Computed values

Calculations on In₃GaSe₄ (indium gallium selenide) [P3m1, #156] (-1.2% [11̄00] uniaxial strain) with PBE+D3(BJ) yield a volume of 28.0 Å^3/atom.